Simulation summary

[r2SCAN+rVV10] trigonal Sr2CoZnO2Se2 (space group P3m1), uniaxially strained by -1.5% along [11-20], zero transverse strain (remark: not the ground state): magnetization M = 0.38 μB/atom
[AM05+SOC] LaFe2Al (space group R-3m): magnetization M = 0.82 μB/atom
[HSE12] Cs3CuF6 (space group P-1), at 4 GPa: magnetization M = 0.20 μB/atom
[rVV10] trigonal WReSe3Te (space group P3m1): magnetization M = 0.03 μB/atom
[PBEsol] MnMo2Al3 (space group Cmmm) (remark: not the ground state): magnetization M = 0.00 μB/atom
[PBEsol] cubic FeCo2Pb (space group Fm-3m), using the FeCo2Ge cell parameters: magnetization M = 1.19 μB/atom
[LDA] triclinic MnCr2Se4 (space group P-1), -1% (001) biaxial strain: magnetization M = 0.00 μB/atom
[HSE06] hexagonal Ni5In (space group P-62m), using the Cu5In cell parameters (remark: doubtful: the cell isn't fully relaxed): magnetization M = 0.57 μB/atom
[HSE06] GdScO3 (space group Pnma), +1% uniaxial strain along [100]: magnetization M = 1.40 μB/atom
[PBEsol] tetragonal La2Mn4AlGa3C2 (space group I4mm): magnetization M = 0.24 μB/atom
[HSE06] rhombohedral ScFeB2O6 (space group R-3) (remark: not the ground state): magnetization M = 0.50 μB/atom
[r2SCAN+D3(BJ)] trigonal WVS2Se2 (space group P3m1): magnetization M = 0.16 μB/atom
[PBEsol] tetragonal Co4Si (space group I4/m), uniaxial [001] strain of -0.5%: magnetization M = 0.82 μB/atom
[r2SCAN+rVV10] TiAl3-type VPd3, under +4.5% shear between [100] and [001]: magnetization M = 0.31 μB/atom
[AM05] tetragonal MnCo5Ni2 (space group I4/mmm): magnetization M = 1.56 μB/atom
[r²SCAN] tetragonal RbCrSe2 (space group I-4m2): magnetization M = 0.75 μB/atom
[LDA] tetragonal Zr3FeZn2 (space group P4/mmm): magnetization M = 0.08 μB/atom
[HSE06] tetragonal Fe2CoPd2Ni (space group P4mm): magnetization M = 1.68 μB/atom
[LDA] cubic Co2MnIn (space group Fm-3m): magnetization M = 1.04 μB/atom
[LDA] rhombohedral NaMnCl3 (space group R-3), -3% (11-20) biaxial strain: magnetization M = 1.00 μB/atom
[OFR2] hexagonal FeCo4Mn (space group P6/mmm), uniaxial [0001] strain of -2.4% (remark: doubtful): magnetization M = 0.68 μB/atom
[optPBE-vdW] tetragonal CrMn2Ni (space group P4/mmm), uniaxial [100] strain of +0.75% (remark: doubtful): magnetization M = 1.09 μB/atom
[PBEsol] half-Heusler VNiSb, P = 2.5 GPa: magnetization M = 0.65 μB/atom
[mBEEF] tetragonal FeRhSi2 (space group P4/mmm): magnetization M = 0.28 μB/atom
[TPSS] L12 FePt3 (remark: not the ground state): magnetization M = 1.09 μB/atom; vs experimental value: FePt3 (disordered fcc, Fm-3m): saturation moment per atom = 1 μB (disordered by cold working, low temperature)
[LDA (VWN)] tetragonal NaTbO2 (space group I4_1/amd), -1% (001) biaxial strain: magnetization M = 1.50 μB/atom
[PBEsol+SOC] FeMnNi (space group I4mm) (remark: doubtful): magnetization M = 0.19 μB/atom
[HSE12s] cubic CoW (space group Pm-3m) (remark: not the ground state): magnetization M = 1.21 μB/atom
[revM06] monoclinic CuF3 (space group C2/m), -2.4% (001) biaxial strain, out-of-plane dimension fixed: magnetization M = 0.50 μB/atom
[r²SCAN] tetragonal NiRh2 (space group I4/mmm), using the IrRh2 cell parameters: magnetization M = 0.97 μB/atom
[HSE06] FePt2Ni (space group P4/mmm), +1% biaxial strain in the (001) plane, other dimensions held: magnetization M = 1.43 μB/atom
[mBEEF] L12 Mn3Ge, +1% (001) biaxial strain (remark: doubtful: the cells may be in different spin or electronic states, so their differences needn't come from the stated change): magnetization M = 1.77 μB/atom; vs experimental value: unstrained Mn3Ge (D0_22, I4/mmm): saturation moment per atom = 0.23 μB (298 K, composition Mn3.4Ge)